First-principles data

[HSE] monoclinic HfO2 in P21/c, vacancy of O next to a vacancy of O, on the O site with 4 Hf neighbours at a mean 2.20 Å and the O site with 3 Hf neighbours at a mean 2.08 Å, net spin 0 μB at charge +2 and 1 μB at charge +1, in a metastable form at charge +2 (remark: the pair isn't bound at some charges; the host also self-traps holes; such energies were too low in their lab check): vertical transition energy for radiative hole capture, initial charge state +1 = 2.80 eV, vertical photoionization energy for hole emission from charge state +2 = 4.45 eV